DFT results

We ran r²SCAN on the TiOs/InAlP2(001) contact and found that its interface energy is 0.62 J/m².
When WSi2 on H-terminated diamond(001) is calculated with r²SCAN with HSE06 band edges (remark: this method failed its lab check), the electron barrier is 4.90 eV and the hole barrier is 0.39 eV.
We ran r²SCAN+rVV10 with HSE06 band edges on cubic Cu3TaS4(110) contacted by monoclinic ZrTe3(10-1) (remark: this method failed a lab check: a barrier's change between two metals on one substrate) and found that its electron barrier is 2.21 eV and its hole barrier is 0.64 eV.
When R-3m Y2C(10-14) on P-43m Cu3VS4(100) is calculated with r²SCAN+rVV10 (remark: this method failed a lab check: work of separation), the work of separation is 1.62 J/m².
When AuGa2 on Ge(111) is calculated with r²SCAN, the interface energy is 0.36 J/m².
When the Be(0001)–RuSi(110) interface is calculated with r²SCAN+rVV10, the spacing is 1.93 Å.
We ran r²SCAN on ScB2 on F-terminated diamond(110) and found that its interface energy is -4.10 J/m².
We ran HSE06+SOC on the interface of AlSb with AlxGa1−xSb (x = 0.625), (001) orientation, at the in-plane lattice constant of GaSb and found that its electron barrier from the first layer into the second is 0.019 eV, its hole barrier from the first layer into the second is -0.173 eV, its theoretical first layer's gap is 1.456 eV and its theoretical second layer's gap is 1.302 eV.
When the amorphous-SiO2/mostly crystalline HfO2 interface with an oxide layer of Sr and Te in a 75:25 ratio is calculated with r²SCAN (remark: a learned potential made the glass), the threshold shift is -1.175 V, the added thickness is 2.790 Å and the energy per cation from its crystalline oxide is -0.964 eV.
When the interface of β-Al1.25In0.25Ga0.5O3 with β-(AlxGa1−x)2O3 (x = 0.125), (−201) orientation, at the in-plane lattice constant of β-Ga2O3 is calculated with a dielectric-dependent hybrid+SOC (remark: this method failed a lab check: barrier for holes), the hole barrier from the first layer into the second is -0.095 eV.
When the Ru2B3/AlGaN2(0001) contact is calculated with r²SCAN with HSE06 band edges (remark: this method failed its lab check), the electron barrier is 2.19 eV and the hole barrier is 1.99 eV.
We ran r²SCAN+rVV10 with HSE06 band edges on tetragonal Ga2AsP(100) [zincblende (110)] contacted by tetragonal CoSn2(100) (remark: this method failed a lab check: a barrier's change between two metals on one substrate) and found that its electron barrier is 1.11 eV and its hole barrier is 0.65 eV.
We ran r²SCAN+rVV10 on the L10 MnPt(001)/tetragonal BaTe3(001) interface and found that its shortest distance across is 2.62 Å and its interface dipole is 0.06 eV.
When a-SiO2 with a Co3Ru overlayer is calculated with r²SCAN (remark: a learned potential made the glass), the effective work function is 4.251 eV, the work function of the parted electrode is 4.451 eV and the unrelaxed work of separation is 0.833 J/m².
When P-3m1 Ni2In3(0001) on R-3c Ga2O3(0001) is calculated with r²SCAN+rVV10 with HSE06 band edges (remark: this method failed a lab check: a barrier's change between two metals on one substrate), the electron barrier is 1.24 eV and the hole barrier is 3.39 eV.
When tetragonal ZnSnAs2(110) on cubic AlAs(110) is calculated with HSE (remark: not checked against measurements), the valence offset (film less substrate) is 0.62 eV and the conduction offset (film less substrate) is -0.70 eV.